DFT results

trigonal S in P3121 by HSE06 -> computed band gap 3.60 eV; vs measured: S (Fddd): band gap = 2.6 eV (300 K)
monoclinic MoSi4W in P2, +1.5% (001) biaxial strain by PBEsol -> computed band gap 0.00 eV
Hf3SiGe2O12 in P2 by HSE06 -> computed band gap 5.99 eV
trigonal HgMg5Se2Te4 in P3m1 by HSE06 -> computed band gap 1.35 eV
trigonal Al3Pt2 in P-3m1, P = 16 GPa by PBE -> computed band gap 0.00 eV
monoclinic CO4Si in P21 by PBE0@PBE -> computed band gap 9.15 eV
orthorhombic O4SiSn in Cmmm, +0.5% (001) biaxial strain by GW (G0W0 from PBE) -> computed band gap 4.04 eV
monoclinic GaIn3P3Sb in Pm by LDA -> computed band gap 0.00 eV
monoclinic Ge11Sn3 in Cm by PBE -> computed band gap 0.00 eV
rhombohedral GeS2Sn in R3m by HSE06@PBE (remark: doubtful) -> computed band gap 0.46 eV
monoclinic CoGe4Ni2Pd in Pm by LDA -> computed band gap 0.00 eV
trigonal Mo2SSe3 in P3m1 by HSE06 -> computed band gap 1.15 eV
orthorhombic CuOScTe in Pmm2, +3% equibiaxial strain in (001), other strain components zero by r2SCAN -> computed band gap 0.00 eV
AuSO3 in P21/m by HSE06@PBE -> computed band gap 1.12 eV
19H-CSi, uniaxial strain ∥ [0001]: +1.5% by HSE06@PBE -> computed band gap 2.86 eV; vs measured: unstrained CSi (3C): band gap = 2.3 eV (indirect; same value listed for 0 K and room temperature)
La2Au2GeIn in P3m1, +3% uniaxial strain along [1-100] by r2SCAN -> computed band gap 0.00 eV
PbO, sheet, +0.5% biaxial strain in its plane by AM05 -> computed band gap 2.47 eV
orthorhombic C2CaO6Sr in Pmc21 by HSE06@PBE -> computed band gap 6.88 eV
rhombohedral Hf2MgO6Zn in R3 by GW (G0W0 from PBE) -> computed band gap 6.36 eV
orthorhombic BaO6PbTi2 in Amm2 by HSE06 -> computed band gap 3.53 eV
trigonal Mg3STe2 in P3m1 by HSE06@PBE -> computed band gap 2.46 eV
PTaC2 in R3m by HSE06 -> computed band gap 0.00 eV
trigonal Mo4S5Se3 in P3m1, +2% equibiaxial strain in (0001), other strain components zero by HSE06@PBE -> computed band gap 0.72 eV
WMoTe4, sheet by HSE06@PBE -> computed band gap 1.66 eV